First-principles data

the F-43m phase of BP with Te-for-P substitution at 3.12% of the P positions (doping level 1.3×10²¹ cm⁻³) (periodic array of neutral dopants, at the undoped r2SCAN lattice, no spin-orbit coupling) was studied in HSE06 on r2SCAN geometries (remark: not checked against measurements), where its valence-band shift ΔE<sub>v</sub> relative to the undoped crystal, aligned at the host cores equals -0.042 eV, its retained spectral weight at the valence band maximum (VBM) equals 99 %, its VBM weight on Te equals 2.5 %, its CBM energy of the doped crystal relative to the pristine CBM, after alignment at the host cores equals -0.121 eV, its conduction-band-edge spectral weight after doping equals 99 % and its Te-projected weight of the conduction-band edge equals 5.6 %.
adsorbed SiHI<sub>2</sub> on the mixed Ru/Si-terminated (110) surface of CsCl-type RuSi with a precoverage of 12.3 F atoms per nm² (0.97 nm² cell) was studied in rev-vdW-DF2 (remark: this method missed its lab check on clean surfaces; the surface itself rearranges; the layer rearranges into a lower form than its reference; the layer has a lower arrangement that the search missed; may include a further rebuilding of the surface), where its formation energy E<sub>f</sub> with respect to gaseous HI, SiH<sub>4</sub> and H<sub>2</sub> equals -2.65 eV.
Within optB88-vdW on rev-vdW-DF2 geometries, an ordered monolayer of the phosphonic acid C6H7O3P (R-PO(OH)2 → RPO3* + H2, R = phenyl) on clean Rh(111) (remark: not checked against measurements; a small difference, which magnifies errors) is found to have a ΔE per added molecule (3.22 → 4.02 molecules/nm², ΔE < 0 favorable) of -1.8 eV and a ΔE per added molecule (4.02 → 4.60 molecules/nm², ΔE < 0 favorable) of -1.0 eV.
the product complex of the gas-phase reaction Hf(CH3)2Cp2 + HOSiH2OSiH2OH → Hf(OSiH2OSiH2OH)(CH3)2Cp + CpH (singlet; path: direct proton transfer from the second OH; second reactant: a molecular model of a pair of neighbouring silanols; surface modeled: silica) was studied in r2SCAN-D4//ωB97X-D3(BJ) (remark: not checked against measurements), where its enthalpy at 298 K with respect to the infinitely separated reactants equals -50.1 kJ/mol.
An O atom (bonded to 4 In; 3.18 Å from the defect) at interstitial H (charge -1; as a hydroxyl; nearest metals In at 2.3 Å, In at 2.7 Å, In at 2.7 Å, In at 2.8 Å and In at 3.1 Å) in amorphous In<sub>2</sub>O<sub>3</sub> was studied in DFT (r2SCAN) (remark: not checked against measurements; a learned potential made the glass; it may ionize in a larger cell; metals trap two of the electrons, and in HSE06 such forms are almost never as stable as charge +1; includes a lasting rearrangement of the glass; without the cell's charged background, about 0.2 eV higher per unit of positive charge; with the core hole its sign may differ), where its initial-state O 1s core-level binding energy shift relative to the O average in the defect-free film equals -0.22 eV and its O 1s BE shift (initial state only, same atom, defective minus pristine) equals -0.03 eV.
An O atom (bonded to H and C, and to Al of the surface) of intact adsorbed MeOH on bare a-Al<sub>2</sub>O<sub>3</sub> (coverage 0.90 per nm²) was studied in r2SCAN on r2SCAN+rVV10 geometries (remark: one small patch, and a learned potential made the glass; at best metastable, as a reacted form is lower), where its ground-state Bader charge of O equals -1.31 e, its final-state Bader charge of O, including the core-hole charge equals -0.80 e and its increase in the adsorbate's Bader electron population with the core hole (an overestimate of the charge transfer) equals 0.14.
layered hexagonal (held flat) ZnO with Al on 12.5% of the cation sites and compensating vacancies on 6.25% of the cation sites (stress-free, one quasi-random Zn39Al6O48 cell) was studied in DFT-PBEsol, where its cell length a equals 3.385 Å and its cell length c equals 4.420 Å.
An ordered monolayer of the phosphonic acid C11H25O4P (R-PO(OH)2 → RPO3H* + ½ H2, R = 11-hydroxyundecyl) on clean Al(111) (4.15 molecules per nm², 2 per cell) was studied in optB88-vdW on rev-vdW-DF2 geometries (remark: this kind of calculation missed its lab check; such changes were mostly too negative; noisy by about 0.05 eV; a thicker slab binds a little more weakly), where its work function change upon coating equals -1.83 eV.
Within HSE06 on r2SCAN geometries, an O atom (bonded to 2 In and 2 Zn; 3.66 Å from the defect) at interstitial H (charge +1; as a hydroxyl; nearest metals Zn at 2.4 Å, In at 2.5 Å, Zn at 2.5 Å, In at 2.9 Å and Zn at 3.1 Å) in a-In-Zn-O (cation ratio In:Zn = 2:1) (remark: such values missed their lab check; a learned potential made the glass) is found to have a ¹⁷O quadrupolar coupling constant C_Q of 2.65 MHz.
Ta on Hf's site next to interstitial H in HfO2 (Pca21) (charge -2, C1 symmetry, local vibrational mode: the 3rd highest of 3) was studied in RPBE at r2SCAN's lattice, where its harmonic frequency equals 851 cm⁻¹.
Within B3LYP-D4/C-PCM, the third transition state in the aqueous cleavage of the Si-O bond of Si(CF3)(OH)2-OSiH3 (a cluster model of a low-k film or a silane's monolayer) by acid hydrolysis with H3O⁺ (3 further explicit waters, etchant at 1 mol/L, associative path; at this point: Si-O breaks and H transfer) is found to have a Si–O distance to the leaving group of 2.311 Å and an imaginary-mode frequency ν<sub>i</sub> (magnitude) of 123 cm⁻¹.
Within rev-vdW-DF2, an ordered monolayer of the amine C4H11N (R-NH2 → RNH2*, R = butyl) on clean β-Ga<sub>2</sub>O<sub>3</sub>(010) (2.91 molecules per nm², 2 per cell) (remark: not checked against measurements; the uncoated surface has a lower, rebuilt form; includes a rearrangement of the surface) is found to have a ΔE<sub>rxn</sub> per molecule (vs uncoated surface + gas, negative if favourable) of -2.03 eV and a reaction energy per unit area relative to the uncoated surface and gas-phase molecules (negative = favorable) of -5.9 eV/nm².
Al on C's site next to O on C's site in C (Fd-3m) (charge 0, spin 1/2, about Cs symmetry, nucleus: C with 4 C at 1.48 to 1.55 Å, 1.48 Å from the atom with the most spin, mean of 2 alike) was studied in hybrid DFT (HSE06), where its ¹³C hyperfine A-tensor eigenvalue closest to zero equals -24.2 MHz, its intermediate-magnitude principal value of the ¹³C hyperfine tensor equals -27.4 MHz, its ¹³C hyperfine tensor eigenvalue with the largest absolute value equals -29.1 MHz and its core-polarization contribution to the ¹³C isotropic hyperfine coupling constant equals 2.76 MHz.
Within r2SCAN + Landauer transport, Zn substituting for Al at the Σ5 (310)[001] symmetric tilt grain boundary in L12 Al<sub>3</sub>Sc (0.95 solute atoms per nm²) (remark: this method missed its lab check on pure metals' clean boundaries; may not be converged) is found to have a segregation-induced change in GB specific resistance of 0.010 fΩ m², a Sharvin-corrected specific resistance of 1.80 fΩ m², a mean reflection coefficient for electrons of 51.0 % and a Landauer conductance divided by cross-sectional area of 0.2837 ×10¹⁵ S/m².
The etch step (*Ge)2GeF2 + H2O(g) → (*Ge)GeF2(OH) + *GeH (H2O breaking the Ge-Ge back bond; once the site has reacted with 1 F2) on Ge(111):F (1 F per top Ge) (1.25 nm² cell) was studied in transition-state theory on HSE06-D3(BJ)//r2SCAN+rVV10 with a ωB97M-V cluster correction (remark: r2SCAN+rVV10 missed its lab check on barriers; an adsorbed atom starts beneath the surface), where its log10(r/s⁻¹) for barrier crossing per vacant site from the gas at 1 Torr and 25 °C equals -10.8, its log10(r/s⁻¹) for barrier crossing per vacant site from the gas at 1 Torr and 250 °C equals -5.2, its log10(r/s⁻¹) for barrier crossing per vacant site from the gas at 1 Torr and 600 °C equals -2.1, its log10(k/s⁻¹) for barrier crossing from the adsorbed state at 25 °C equals -7.0, its log10(k/s⁻¹) for barrier crossing from the adsorbed state at 250 °C equals 1.4 and its log10(k/s⁻¹) for barrier crossing from the adsorbed state at 600 °C equals 5.9.
Within rev-vdW-DF2, Si<sub>3</sub>H<sub>8</sub>(ad) → SiH<sub>3</sub>SiHSiH<sub>3</sub>(ad) + H(ad) on Co/Si-terminated CoSi(100) precovered with PF<sub>3</sub> at 4.3 × 10¹⁴ cm⁻² (1.17 nm² cell) (remark: this method missed its lab check on clean surfaces' barriers; an adsorbate has partly split; further bonds break past the saddle) is found to have an activation barrier for the back reaction starting from separately adsorbed products of 1.15 eV.
Si–O bond scission in aqueous Si(OSiH<sub>3</sub>)(OH)F-OSiH<sub>3</sub>, a molecular model of SiO<sub>2</sub>, by H2O with the aid of NH<sub>3</sub> (3 further explicit waters, etchant at 1 mol/L, associative path) was studied in LC-ωPBE-D3(BJ)/SMD//B3LYP-D4 (remark: this method missed its lab check), where its Gibbs free energy barrier at 25 °C (largest rise from the reactants or any preceding minimum) equals 49.5 kJ/mol and its common logarithm of the transition-state theory (TST) rate per bond per second in 1 molar etchant at 25 °C equals 4.1.
Within r2SCAN ΔSCF on r2SCAN+rVV10 geometries, a surface Cu atom (bonded to 2 H and O, and to Si of the adsorbate; 0.3 Å below the adsorbate-free surface's top heavy atom) beside reacted SiH2(NEt2)2 (split into C8H21N2Si (on Cu and O) and H (on Cu)) on bare Cu2O(111) (coverage 0.81 per nm²) (remark: its lab check passed, but had no case like this; another termination may be more stable; the surface is metastable, as it has a lower form; includes a rearrangement of the slab; other products may be lower; less sure for a transition metal in a compound) is found to have a ΔE<sub>B</sub>(Cu 2p3/2) relative to the substrate line of 0.71 eV, an initial-state contribution to the substrate-referenced copper 2p3/2 binding-energy shift of 0.19 eV and a Cu 2p3/2 core-level shift from the substrate line (final-state part only) of 0.52 eV.
Within rev-vdW-DF2//r2SCAN+rVV10, the etch step *AsH + HF(g) → F (on 1 In) + *AsH-H (HF splitting its H-F bond; once the site has reacted with 1 HF) on bare InAs(110) (1.57 nm² cell) (remark: not checked against measurements) is found to have an adsorption energy ΔE<sub>ads</sub> of the unreacted species (more negative = more strongly bound) of -1.05 eV.
Pca2₁ ZrO<sub>2</sub> with 3.12% Be on cation sites, compensated by vacancies on 1.56% of O sites ((111) film at 0% biaxial strain, one quasi-random Zr31BeO63 cell, lowest unconstrained path found for polarization reversal in 32 formula units) was studied in DFT-PBEsol (remark: not checked against measurements), where its energy barrier for polarization reversal equals 19.0 meV per formula unit.
A Ga atom (bonded to 4 O at 1.81 to 1.88 Å) (the highest in coupling of 3 such) in amorphous InGaZnO_x (In/Ga/Zn molar ratio 1/3/2) (defect-free, quenched sample 6) was studied in DFT (r2SCAN) (remark: such values missed their lab check; a learned potential made the glass), where its ⁷¹Ga quadrupolar coupling constant C_Q equals 19.4 MHz and its quadrupolar asymmetry parameter η<sub>Q</sub> equals 0.73.
Within HISS, Zn-site Ge in zinc-blende ZnSe (net spin 0 μB at charge +2 and 1 μB at charge +1) (remark: such values missed their lab check) is found to have a structural relaxation energy of the q = +2 state from the atomic positions of the q = +1 state of 0.63 eV, a Huang–Rhys factor for lattice relaxation after the charge-state change +1 → +2, evaluated in charge state +2 of 27, an effective vibrational energy ħΩ of the charge +2 state along the +2/+1 configuration coordinate of 23 meV, a structural relaxation energy of the q = +1 state from the atomic positions of the q = +2 state of 0.66 eV, a Huang–Rhys factor for lattice relaxation after the charge-state change +2 → +1, evaluated in charge state +1 of 31 and an effective vibrational energy ħΩ of the charge +1 state along the +2/+1 configuration coordinate of 21 meV.
Within DFT (r2SCAN), an O atom (bonded to 1 In, 1 Ga and 1 Zn; 2.93 Å from the defect) at interstitial H (charge +1; as a hydroxyl; nearest metals Zn at 2.4 Å, In at 2.6 Å, Zn at 2.8 Å, Ga at 3.2 Å and Ga at 3.4 Å) in amorphous InGaZnO_x (In/Ga/Zn molar ratio 3/2/1) (remark: such values missed their lab check; a learned potential made the glass) is found to have a ¹⁷O quadrupolar coupling constant C_Q of 5.12 MHz and a quadrupolar asymmetry parameter η<sub>Q</sub> of 0.78.
the gas-phase protolysis Si(CH3)3(N(CH3)2) + CH3C(O)OH → Si(CH3)3(OC(CH3)(O)) + HN(CH3)2 was studied in ωB97X-D3(BJ), where its Si–N bond distance (reacting bond, first reactant) equals 1.74 Å, its Mayer bond order of the reacting Si-N bond in the first reactant equals 1.07, its first reactant's Hirshfeld charge on silicon equals 0.41 e, its separation between the H and O atoms of the second reactant's reacting bond equals 0.97 Å and its H-O Mayer BO (reacting bond, reactant 2) equals 0.95.
An F atom (bonded to Si of the surface; one of 3 alike) of reacted NF3 (split into N (on Si) and 3 × F (on Si)) on Si(100)-(2×1) slab with one NH<sub>2</sub> at the same end of every dimer in a row and one H at the opposite end (coverage 0.85 per nm²) was studied in r2SCAN ΔSCF on r2SCAN+rVV10 geometries (remark: other products may be lower), where its F 1s core-level binding energy (CLBE, from the surface's pre-adsorption vacuum level, aligned to one measured peak) equals 690.30 eV.
the first intermediate in the aqueous cleavage of the Si-Si bond of SiF3-Si(GeH3)3 (a cluster model of SiGe) by water (3 further explicit waters, in pure water, associative path; at this point: adduct) was studied in B3LYP-D4/C-PCM, where its interatomic distance r(Si-Si) for the bond to the departing group equals 2.345 Å, its Si–O bond distance (new bond) equals 1.694 Å and its angle between the newly bound group and the leaving group at the reaction center equals 123 °.
Sc migration by the vacancy mechanism in Mo (Im-3m) (on Mo's site, paired with a vacancy of Mo) was studied in DFT (r2SCAN), where its QTAIM charge of Sc in the ground-state configuration equals 1.40 e, its magnetic moment of Sc in the lowest-energy state equals 0 μ_B, its relaxation volume in the lowest-energy state equals -2.5 Å^3 and its d<sub>min</sub>(Sc-Mo) in the lowest-energy configuration equals 2.75 Å.
gaseous As4 (name: tetraarsenic) was studied in binary-encounter-Bethe (BEB) theory on G0W0 levels//ωB97X-D3(BJ) (remark: not checked against measurements), where its total ionization cross section at an incident electron energy of 70 eV equals 17.2 Å², its total ionization cross section at an incident electron energy of 100 eV equals 15.4 Å², its total ionization cross section at an incident electron energy of 200 eV equals 10.9 Å², its total ionization cross section at an incident electron energy of 500 eV equals 5.85 Å² and its total ionization cross section at an incident electron energy of 1000 eV equals 3.42 Å².
Within RPBE at r2SCAN's lattice, an O self-interstitial in B1 magnesium oxide (charge +1, C2h symmetry) is found to have a d(O–O) at the defect of 1.379 Å.
Within DD-PBE0, substitutional Cl on the O site in amorphous In-Ga-O (In:Ga = 1:5) (at an O site originally bonded to Ga at 1.83 Å, Ga at 1.95 Å, Ga at 1.95 Å) (remark: a learned potential made the glass; not checked against measurements; one site in one model; includes a lasting rearrangement of the glass) is found to have a Fermi level, counted upwards from the conduction band minimum, at which the ion takes two electrons and parts into a neutral O vacancy and a distant ion (charge +1) of 0.60 eV.
the surface step SiH<sub>3</sub>CH<sub>3</sub>* → CH<sub>3</sub>* + SiH<sub>3</sub>* on Si-terminated tetragonal MoSi<sub>2</sub>(112) with a preadsorbed I coverage of 5.6 nm⁻² (1.24 nm² cell) was studied in RPBE//rev-vdW-DF2 (remark: not checked against measurements; the surface itself rearranges; the search may have missed a lower arrangement of the layer), where its reaction energy relative to isolated adsorbed species, without coadsorbate interactions equals 1.41 eV.
Within DFT (LDA), zb-AlN:In,Y with In on 4.17% and Y on 4.17% of cation sites (stress-free, one quasi-random Al44In2Y2N48 cell) (remark: not checked against measurements) is found to have an energy relative to the wurtzite phase of 47.0 meV per formula unit.